First-principles data

When NbCuAu3As3 [#187] is calculated with r²SCAN+rVV10, the formation energy is 0.0 eV per atom.
We ran r²SCAN on PbBeF6 [#2] and found that its energy above competing phases is 16 meV/atom.